Relaxed structures from a DFT study of C on Si's site next to Ti on Si's site in Si3N4 (P63/m)

They can include metastable forms, forms that only their symmetry keeps from distorting, and reference structures, such as a clean host or a free molecule. Many lattices were held, and may come from another functional. Learned potentials proposed many of the starting structures, and made any amorphous part.

A supercell with the defect (1 C, 96 N, 70 Si and 1 Ti atoms, charge -2), relaxed in r2SCAN:
168
Lattice="0 -13.173 0 11.4082 -6.5865 0 -3.8027 6.5865 11.6245" pbc="T T T"
C 2.306 -1.631 0.107
N 3.643 -2.183 0.568
N 8.596 -15.333 0.718
Si 5.247 -14.679 0.691
Si 10.015 -14.332 0.724
N 5.218 -12.958 0.72
N 8.987 -11.198 0.717
Si -0.198 -10.521 0.745
Si 7.4 -10.497 0.732
N -0.011 -8.792 0.733
N 7.631 -8.78 0.737
N 4.826 -8.741 0.724
Si 1.586 -8.126 0.737
Si 9.245 -8.099 0.707
Si 6.248 -7.744 0.732
N 1.432 -6.404 0.738
N 8.998 -6.369 0.736
N 5.145 -4.609 0.72
Si 3.554 -3.901 0.703
N 1.374 -11.222 0.772
N 1.199 -1.916 0.939
Si 7.749 -15.827 2.14
N 6.134 -15.173 2.13
N 10.374 -17.572 2.196
N 10.015 -13.341 2.158
Si 5.135 -12.016 2.179
Si 2.24 -11.667 2.248
Si 9.855 -11.599 2.165
N 6.581 -10.999 2.177
N 3.818 -10.91 2.183
Si 4.022 -9.226 2.184
N 2.427 -8.54 2.19
N 10.08 -8.527 2.18
N 6.2 -6.785 2.18
Si 1.382 -5.414 2.174
Si 8.972 -5.416 2.181
Si 5.989 -5.063 2.176
N 2.792 -4.413 2.175
N 7.579 -4.378 2.169
N 0.042 -4.316 2.164
Si 0.316 -2.559 2.223
N 2.583 -13.242 2.385
N 8.577 -15.304 3.573
Si 5.362 -14.684 3.611
Si 10 -14.298 3.606
N 5.272 -12.958 3.639
N 8.999 -11.181 3.626
Si -0.216 -10.476 3.645
Si 7.399 -10.499 3.622
N -0.03 -8.753 3.625
N 7.621 -8.777 3.627
N 4.828 -8.729 3.641
Si 1.574 -8.098 3.632
Si 9.22 -8.101 3.622
Si 6.243 -7.733 3.635
N 1.396 -6.368 3.63
N 9.003 -6.375 3.631
N 5.159 -4.631 3.634
Si 3.582 -3.894 3.633
Si 2.446 -1.087 3.636
N 1.374 -11.111 3.681
N 3.796 -2.198 3.655
N 1.047 -2.146 3.72
Si 7.794 -2.66 5.025
Si 5.196 -12.015 5.08
Si 2.213 -11.66 5.091
N 3.812 -10.973 5.085
N 6.601 -10.99 5.089
Si 4.012 -9.257 5.077
N 2.43 -8.538 5.08
N -1.421 -6.778 5.066
N 6.212 -6.789 5.093
Si 1.378 -5.427 5.087
Si 8.98 -5.428 5.081
Si -1.589 -5.055 5.09
Si 6.008 -5.066 5.08
N 0.001 -4.384 5.104
N 2.782 -4.416 5.088
N 7.598 -4.384 5.056
Si 0.221 -2.664 5.117
N -1.372 -1.969 5.091
N 6.205 -1.981 5.061
N -1.031 2.181 5.09
N 2.395 -0.199 5.164
N 8.613 -15.34 6.446
N 5.222 -12.967 6.534
Si -0.207 -10.503 6.537
Si 7.404 -10.504 6.548
N -0.003 -8.786 6.514
N 4.826 -8.768 6.533
N 7.608 -8.787 6.543
Si 1.588 -8.106 6.532
Si 9.2 -8.114 6.539
Si -1.387 -7.739 6.518
Si 6.228 -7.748 6.538
N 1.413 -6.38 6.537
N 9.014 -6.39 6.529
N 5.169 -4.633 6.536
Si 3.588 -3.914 6.539
Si 5.382 -1.522 6.524
N 1.38 -11.196 6.556
N 8.989 -11.202 6.556
N 1.015 -2.181 6.58
N 3.794 -2.202 6.551
Si 2.414 -1.156 6.571
N 7.6 -4.413 7.944
Si 7.804 -2.687 7.891
Si 5.188 -12.027 7.992
N 3.801 -10.988 7.991
N 6.597 -11.011 8
Si 4.012 -9.274 7.981
N 2.442 -8.553 7.975
N -1.339 -6.783 7.956
N 6.197 -6.812 7.997
Si 1.381 -5.436 7.995
Si -1.578 -5.086 8.015
Si 6.012 -5.084 7.988
N 0.007 -4.391 8.014
N 2.785 -4.416 7.994
Si 0.214 -2.683 8.018
N -1.379 -1.997 7.993
N 6.219 -1.982 7.964
N 2.392 -0.215 8.027
Si -2.422 1.141 7.983
Si 2.205 1.506 8.002
N -1.013 2.146 7.98
N -2.688 4.407 9.175
N 0.041 -8.806 9.381
N 4.804 -8.776 9.439
N 7.605 -8.821 9.448
Si 1.603 -8.112 9.43
Si -1.353 -7.782 9.415
Si 6.219 -7.775 9.446
N 1.426 -6.386 9.443
N 5.174 -4.637 9.437
Si 3.599 -3.914 9.446
Si -2.213 -1.558 9.446
N -2.376 0.161 9.42
N 5.21 0.205 9.441
Si -0.219 2.674 9.431
Si 7.419 -10.548 9.467
N -2.417 -4.697 9.493
N 1.02 -2.186 9.472
N 3.819 -2.201 9.452
Si 5.434 -1.528 9.461
Si 2.433 -1.167 9.47
N 1.359 1.947 9.454
Si 5.177 -12.022 10.901
N 3.792 -10.972 10.899
N 6.587 -11.012 10.914
Si 3.98 -9.249 10.895
N 2.392 -8.56 10.901
N -1.416 -6.923 10.921
N 6.158 -6.83 10.888
Si 1.384 -5.437 10.902
Si 6.014 -5.09 10.891
N 7.606 -4.53 10.887
N -0.014 -4.425 10.914
N 2.785 -4.406 10.898
Si 0.202 -2.707 10.916
N -1.381 -1.99 10.906
N 6.274 -1.922 10.896
N 2.407 -0.202 10.911
Si -2.432 1.082 10.885
Si 2.202 1.52 10.902
N -1.08 2.18 10.876
Ti -3.252 3.913 10.927
Si -1.591 -5.192 10.99
